DFT results

CuMoSe$_{4}$ [P$\bar{1}$, no. 2]; PBEsol+SOC; density of states N(E) averaged over approximately E$_{F}$ ± 0.4 eV 0.532 states/eV per atom
Li$_{3}$MgO [Pm$\bar{3}$m, no. 221]; MACE-MPA-0 (machine-learned potential); enthalpy of formation -0.88 eV/atom